1. InCa2PN4(1 2 0) surface (Pmn21, No. 31): r2SCAN (remark: perhaps lowered by a distortion) specific surface energy 1.0 J/m^2
2. Ga5CuSe8(0 0 1) surface (P-42m, No. 111): r2SCAN specific surface energy 0.3 J/m^2
3. ScW2 (Fd-3m), (311) surface: r2SCAN specific surface energy 2.5 J/m^2
4. (C4H4N2)(C2I2) (P-1, No. 2), (0 2 1) facet: r2SCAN+rVV10 specific surface energy 0.2 J/m^2
5. Sr3GeO5 (P4/ncc), (111) surface: r2SCAN specific surface energy 1.1 J/m^2
6. YBa2As3(1 0 -1) surface (C2/m, No. 12): r2SCAN specific surface energy 0.1 J/m^2
7. Cd3Na13(1 0 0) surface (Amm2, No. 38): r2SCAN+rVV10 specific surface energy 0.3 J/m^2
8. Ba2PdGa7 (P4mm), (102) surface: r2SCAN specific surface energy 0.8 J/m^2
9. La2S3 (P21/m), (30-1) surface: r2SCAN specific surface energy 0.6 J/m^2
10. HP-Bi2O3(10-11) surface (P31c, No. 159): r2SCAN specific surface energy 0.4 J/m^2
11. GaCuSeS(1 1 -1) surface (Cc, No. 9): r2SCAN specific surface energy 0.5 J/m^2
12. TiSe3(2 0 1) surface (P21/m, No. 11): r2SCAN+rVV10 specific surface energy 0.3 J/m^2
13. IrMnO4(1 1 0) surface (I41md, No. 109): r2SCAN specific surface energy 1.8 J/m^2
14. InNaP2Se6(0001) surface (P-31c, No. 163): r2SCAN specific surface energy 0.0 J/m^2
15. A15 V3Sb (Pm-3n), (211) surface: r2SCAN specific surface energy 2.2 J/m^2
16. Co8Zr3Mg(10-14) surface (R3m, No. 160): r2SCAN specific surface energy 2.3 J/m^2
17. In3La(1 1 0) surface (Pm-3m, No. 221): r2SCAN specific surface energy 0.9 J/m^2
18. TiCs2Se4(1 1 0) surface (C2/m, No. 12): r2SCAN+rVV10 specific surface energy 0.2 J/m^2
19. BiAlCdTe(01-18) surface (R3m, No. 160): r2SCAN specific surface energy 0.4 J/m^2
20. Sn2CdBeP4(1 0 1) surface (I-4, No. 82): r2SCAN (remark: may be polar) specific surface energy 0.9 J/m^2
21. FeMn2B2(2 0 1) surface (P4/mbm, No. 127): r2SCAN specific surface energy 2.6 J/m^2
22. Al3ScN4(0 1 0) surface (Pmn21, No. 31): r2SCAN specific surface energy 1.9 J/m^2
23. Mg3Zr2O7 (Cmcm), (001) surface: r2SCAN (remark: may be polar) specific surface energy 3.1 J/m^2
24. HfAgKTe3(1 0 -1) surface (P21/m, No. 11): r2SCAN specific surface energy 0.2 J/m^2